According to LDA, Ruddlesden-Popper Ba2HfO4 ((001) film at +2% biaxial strain, space group P42/ncm) (remark: not checked against measurements; functionals give different space groups) has a strain energy with respect to the stress-free structure of 71.7 meV per formula unit and a mean in-plane stress (positive for tension) of 4.8 GPa.
According to r²SCAN+rVV10//rev-vdW-DF2, the reaction SiCl2OCH(CH3)2* → SiClOCH(CH3)2* + Cl* on Si-terminated C49-TiSi2(021) (axes a < c < b) (remark: the same calculation in rev-vdW-DF2 missed its lab check; the barrier may be too low, as DFT didn't follow the whole path) has an intrinsic activation energy of the surface step, from the adsorbed reactant of 0.49 eV.
At the HSE06 ΔSCF on r²SCAN geometries level, an O atom (neighbours Ga at 1.97 Å (which has 3 O), Ga at 1.98 Å (6 O), In at 2.08 Å (5 O), Ga at 2.28 Å (5 O); 2.54 Å from the defect) at an O vacancy holding two H (charge 0; as two H on metals; the missing O was bonded to 1 In and 2 Ga; nearest metals Ga at 1.9 Å, Ga at 2.0 Å, In at 2.2 Å, In at 3.5 Å and Ga at 3.7 Å) in amorphous In-Ga-O with In:Ga = 1:1 (remark: not checked against measurements; a learned potential made the glass) shows an O 1s BE shift vs. mean O BE of the defect-free film of 0.39 eV.
According to B3LYP-D4/C-PCM with no outer waters, aqueous [MoO3(C2O4)]²⁻ (distorted trigonal bipyramidal, singlet, ligand bound by 2 carboxyl O; ligand, in any protonation state: oxalate) has a shortest Mo–ligand bond distance among the carboxyl O donors of 2.102 angstrom, a Mo–O(ligand carboxyl) bond length (max.) of 2.246 angstrom, a shortest bond length from Mo to oxo of 1.735 Å and a longest bond length from Mo to oxo of 1.742 Å.
At the PBEsol on rescaled r²SCAN geometries level, an excess hydrogen atom in a-Ta<sub>50</sub>N<sub>32</sub>O<sub>18</sub> (in one cell, at the highest saddle of the easiest endless path, with nearby atoms Ta 1.75, Ta 1.77, N 1.89 Å away, without zero-point energy) (remark: not checked against measurements; for H in metallic glasses such barriers are mostly above the measured ones; a learned potential made the glass) shows an E<sub>a</sub> for permeation from H<sub>2</sub>(g) per atom of 0.39 eV and an E<sub>a</sub> for diffusion of 1.07 eV.
At the transition-state theory on PBEsol with r²SCAN+rVV10's prefactor level, a lone Mo adatom on the Pt-alloyed W(110) surface, with Pt in 25% of top-layer sites (remark: not checked against measurements; the added element's arrangement is assumed) shows a hop frequency per pathway in the easiest direction at 25 °C of 3.3e-09 s⁻¹, a hop frequency per pathway in the easiest direction at 100 °C of 5.3e-05 s⁻¹, a hop frequency per pathway in the easiest direction at 250 °C of 3.4 s⁻¹ and a hop frequency per pathway in the easiest direction at 400 °C of 1500 s⁻¹.
According to r2SCAN, Nb at the hcp Ru Σ7 (21-30)[0001] symmetric tilt GB (area per solute atom of 0.61 nm²) (remark: this method missed its lab check) has a minimum segregation energy over all sites, relative to a substitutional site in bulk Ru (negative if bound) of -1.15 eV.
According to ωB97M-V/C-PCM//B3LYP-D4, the aqueous cleavage of the Ge-O bond of Ge(OH)3-OSi(OH)3 (a cluster model of SiGe's oxide) by F⁻ (3 further explicit waters, etchant at 1 mol/L, associative path) (remark: this method missed its lab check; the change with temperature is unreliable) has a log10 k (Eyring, per bond, k in s⁻¹, 80 °C, 1 M etchant) of 3.0.
At the r2SCAN level, Te on Si's site next to interstitial H in diamond cubic Si in Fd-3m (charge +1, C3v symmetry, local vibrational mode: the 2nd highest of 2, a bend or wag of H across its bond to Si, 2-fold degenerate) shows a mode kinetic energy fraction on the defect H of 0.98.
According to r2SCAN, an H atom (of a hydroxyl; nearest O at 0.993 and 1.71 Å; its O has Ga at 1.87 Å (which has 4 O), In at 2.19 Å (6 O), In at 2.60 Å (5 O)) at interstitial H (charge +1; as a hydroxyl; nearest metals Ga at 2.3 Å, Ga at 2.6 Å, In at 2.7 Å, Ga at 2.9 Å and Ga at 3.1 Å) in InGaZnO<sub>4</sub> (amorphous, low density, 4.75 g/cm³) (remark: such values missed their lab check, which had only other elements; a learned potential made the glass; includes a lasting rearrangement of the glass) has an electric quadrupole coupling constant C_Q of the ²H nucleus of 0.212 MHz and an EFG tensor asymmetry of 0.09.
According to PBE0-D3(BJ)//ωB97X-D3(BJ), the gas-phase ion-pair dissociation e⁻ + TaHF<sub>4</sub> → TaHF<sub>3</sub>⁺ + F⁻ + e⁻ (remark: not checked against measurements) has a 0 K thermochemical threshold energy of 10.37 eV.
At the CCSD(T)//ωB97X-D3(BJ) level, gaseous N(OH) (name: hydroxonitrogen) (remark: not checked against measurements; more diffuse functions might bind the anion more; the ion is at best metastable) shows an adiabatic electron affinity E<sub>ea</sub> of -0.15 eV and a VDE of the anion of 0.00 eV.
According to LAK on r²SCAN geometries, β-Ga2O3 (C2/m) with Ta on 2.5% of the Ga sites (9.5×10²⁰ cm⁻³) (periodic array of neutral dopants, site beside 6 O, at the undoped r2SCAN lattice, no spin-orbit coupling) (remark: not checked against measurements) has a mean energy of the second-lowest majority-spin Ta d level in the conduction band (above the valence band edge) of 4.91 eV, a bottom of the second-lowest majority-spin Ta d level in the conduction band (above the valence band edge) of 4.83 eV, a top of the second-lowest majority-spin Ta d level in the conduction band (above the valence band edge) of 5.03 eV, a filling of the second-lowest majority-spin Ta d level in the conduction band of 0.0 % and a share on Ta of the second-lowest majority-spin Ta d level in the conduction band of 72 %.
According to HSE06, C on Zn's site in wurtzite ZnO in P63mc has a minimum C–O interatomic distance in charge state +2 of 1.30 angstrom and an off-center distance of the C dopant, charge state +2 of 0.61 angstrom.
According to ωB97M-V//PBE0-D3(BJ), the gas-phase reaction Ta(NEt)(OtBu)3 → Ta(NEt)(OH)(OtBu)2 + Me2C=CH2 (remark: not checked against measurements) has a reaction enthalpy ΔH<sub>r</sub> at T = 298 K of 77.0 kJ mol⁻¹, a ΔG<sub>rxn</sub> at 298 K and 1 bar of 21 kJ mol⁻¹, a ΔG<sub>rxn</sub> at 500 K and 1 bar of -21 kJ mol⁻¹ and a ΔG<sub>rxn</sub> at 700 K and 1 bar of -62 kJ mol⁻¹.
At the PBE0-D3(BJ)//ωB97X-D3(BJ) level, the gas-phase dissociative ionization e⁻ + Co(CO)(NO)(OH2) → Co(CO)(OH2)⁺ + NO + 2 e⁻ (remark: not checked against measurements) shows a 0 K thermochemical threshold energy of 7.82 eV.
At the r2SCAN level, a periodically ordered alloy containing 1 Ge_Al per 8 Al lattice sites in AlN (aluminum nitride) in P6<sub>3</sub>mc (wurtzite phase, neutral Al<sub>7</sub>GeN<sub>8</sub> cell with P3m1 symmetry, sheared on the (10-10) plane in the [-12-10] direction, all other stresses relaxed to zero) (remark: run without spin, though a magnetic state lies lower at the highest stress) shows a strain energy at 1.4% shear strain of 0.1 meV atom⁻¹, a strain energy at 2.4% shear strain of 0.7 meV atom⁻¹, a strain energy at 3.5% shear strain of 2.1 meV atom⁻¹, a strain energy at 7% shear strain of 11.9 meV atom⁻¹, a strain energy at 10.5% shear strain of 30.1 meV atom⁻¹ and a strain energy at 14% shear strain of 56.0 meV atom⁻¹.
According to r²SCAN on HSE06 geometries, a Si<sub>i</sub> center in zinc-blende SiC (3C polytype, charge +1, spin 1/2, about Cs symmetry, nucleus: Si with 4 C at 1.80 to 1.93 Å and 1 Si at 2.32 Å, 2.32 Å from the atom with the most spin) (remark: this charge is never the stable one; the state is in doubt; the isotropic part lacks core polarization) has an isotropic ²⁹Si hyperfine parameter A<sub>iso</sub> of -39.5 MHz and a silicon-29 dipolar hyperfine coupling constant (A∥ − A<sub>iso</sub>)/2 of -0.51 MHz.
According to DD-RSH-CAM, a Zn<sub>i</sub> center in zinc-blende CdS in F-43m has a minimum Zn–S interatomic distance in charge state +2 of 2.39 angstrom.
At the r²SCAN+rVV10//rev-vdW-DF2 level, (CH<sub>3</sub>)<sub>3</sub>CNH<sub>2</sub>* → CH<sub>3</sub>C(CH<sub>2</sub>)(CH<sub>3</sub>)NH<sub>2</sub>* + H* on Mo(110) already carrying 3.6 × 10¹⁴ PF<sub>3</sub>/cm² (cell cross-section 1.12 nm^2) (remark: the same calculation in rev-vdW-DF2 missed its lab check on clean surfaces' barriers) shows an intrinsic activation energy of the surface step, from the adsorbed reactant of 0.61 eV and a change in transition-state energy from the clean surface, with both energies relative to the gas of -0.40 eV.
At the transition-state theory with Eckart tunneling on PBE0-D3(BJ)//ωB97X-D3(BJ) level, the gas-phase reaction Hf(N(CH3)2)4 + Si(NH2)4 → Hf(NHSi(NH2)3)(N(CH3)2)3 + HN(CH3)2 (second reactant: a molecular model of an amino group; surface modeled: silicon nitride) (remark: not checked against measurements; another of the model's groups binds in the highest saddle, which may lie too low; overstated, as the saddle lies below the reactants) shows a log10 of the high-pressure-limit rate constant (cm³ molecule⁻¹ s⁻¹) at 100 °C of -13.1, a log10 of the high-pressure-limit rate constant (cm³ molecule⁻¹ s⁻¹) at 200 °C of -13.8, a log10 of the high-pressure-limit rate constant (cm³ molecule⁻¹ s⁻¹) at 300 °C of -14.2 and a log10 of the high-pressure-limit rate constant (cm³ molecule⁻¹ s⁻¹) at 400 °C of -14.5.
At the HSE06 on r²SCAN geometries level, an O atom (bonded to 1 In and 2 Ga at 1.85 to 2.24 Å) in amorphous In-Ga-Zn oxide (In:Ga:Zn = 2:1:1) (defect-free, quenched sample 6) (remark: such values missed their lab check; a learned potential made the glass) shows a ¹⁷O quadrupolar coupling constant C_Q of 5.67 MHz.
At the HSE06 on r²SCAN+rVV10 geometries level, a freestanding (101)-oriented HfO<sub>2</sub> thin film 8 cation layers thick, cut from the ferroelectric orthorhombic Pca2_1 phase (polar along c, each face carrying 1 × 2 F in place of 1 O per 36 Å²) (remark: this method missed its lab check; it may have no barrier to the lower form; only metastable; the k-mesh can miss a band edge) shows an ionisation energy from the bulk band edge (polarisation's positive face) of 8.20 eV and a bulk-referenced ionization potential of the negatively polarized surface of 10.67 eV.
According to optB88-vdW//rev-vdW-DF2, the reaction Cu(dmap)2* → Cu(CH3N(CH3)CH2CH(CH2)O)(dmap)* + H* on Al-terminated θ-CuAl2(001) precovered with 21.9 Cu per nm² (1.83 nm² cell, dmap: 1-dimethylamino-2-propoxide) (remark: the same calculation in rev-vdW-DF2 missed its lab check on clean surfaces' barriers; the surface itself rearranges; a bond is so stretched that an adsorbate may be little more than its pieces; the layer has a lower arrangement that the search missed; the barrier may be far too high, as the path may not begin at the reactant's lowest pose; the layer rearranges into a lower form than its reference; the layer is metastable) has an intrinsic activation energy of the surface step, from the adsorbed reactant of 2.00 eV.
According to HSE06, a C<sub>i</sub> center in α-Al<sub>2</sub>O<sub>3</sub> (remark: a lower state may be missing; this method missed its lab check on levels) has an emission linewidth at 300 K for hole capture by the -1 charge state of 1.00 eV.
According to PBE0-D3(BJ)//ωB97X-D3(BJ), the gas-phase dissociative electron attachment e⁻ + MoCp(allyl) → MoCp⁻ + allyl (remark: not checked against measurements; a ground state's spin is unsure) has a 0 K thermochemical threshold energy of 2.64 eV.
At the scalar-relativistic CCSD(T) level, an isolated neutral Cl–Hf atom pair (lowest-energy electronic solution found, vs. two non-interacting atoms) (remark: not checked against measurements; lacks spin-orbit coupling, which matters here) shows an interatomic potential at 1 Å of 130.0 eV, an interatomic potential at 1.1 Å of 84.22 eV, an interatomic potential at 1.2 Å of 55.33 eV, an interatomic potential at 1.3 Å of 35.21 eV, an interatomic potential at 1.4 Å of 21.78 eV and an interatomic potential at 1.5 Å of 12.63 eV.
According to LC-ωPBE-D3(BJ)/SMD//B3LYP-D4, the breaking of the Si-Si dimer bond of Si(OH)-Si by HF<sub>2</sub>⁻ in aqueous solution (silicon modeled as a nine-atom Si(100) cage, terminated with H) (microsolvated by 3 extra waters, 1 mol/L etchant, associative route) (remark: this method missed its lab check) has a ΔG of the product complex vs. separated reactants (25 °C) of -62.4 kJ mol⁻¹.
At the ωB97M-V//ωB97X-D3(BJ) level, the gas-phase dissociation PtCl2(CO) → PtCl(CO) + Cl (remark: not checked against measurements) shows a bond dissociation energy D_0 of 2.39 eV.
At the HISS level, interstitial Pt in β-Si3N4 in P63/m (net spin 0 μB at charge 0 and 1 μB at charge -1) (remark: one charge is never the lowest (negative U); such values missed their lab check) shows a reorganisation energy λ for q = 0, starting at the q = -1 equilibrium geometry of 1.10 eV, an electron–phonon coupling strength (Huang–Rhys factor) in charge state 0, from the geometry of charge state -1 of 19, an effective phonon energy ħΩ in charge state 0, along the 0/-1 configuration coordinate of 52 meV, a reorganisation energy λ for q = -1, starting at the q = 0 equilibrium geometry of 1.13 eV, an electron–phonon coupling strength (Huang–Rhys factor) in charge state -1, from the geometry of charge state 0 of 19 and an effective phonon energy ħΩ in charge state -1, along the 0/-1 configuration coordinate of 52 meV.
According to LDA, HfO<sub>2</sub> in the polar orthorhombic Pca2_1 structure with Y replacing 6.25% and Gd replacing 6.25% of the cations, charge-balanced by vacancies on 3.12% of the O sites (zero external stress, random alloy modelled by one Hf<sub>28</sub>Y<sub>2</sub>Gd<sub>2</sub>O<sub>62</sub> SQS) (remark: not checked against measurements) has a Hill average of the bulk modulus, K<sub>H</sub> of 219 GPa and a polycrystalline shear modulus in the Hill approximation of 91 GPa.
At the PBEsol level, polar orthorhombic (Pca21) Hf0.5Zr0.5O2 with Y on 3.12% of the cation sites, Gd on 3.12% of the cation sites and compensating vacancies on 1.56% of the O sites (stress-free, one quasi-random Hf15Zr15YGdO63 cell) (remark: not checked against measurements) shows a Hill average of the bulk modulus, K<sub>H</sub> of 206 GPa and a polycrystalline shear modulus in the Hill approximation of 99 GPa.